Simulation summary

In2Ga2TeS5 in Cm was studied in r²SCAN+D3(BJ), where its V/N equals 24 Å^3/atom.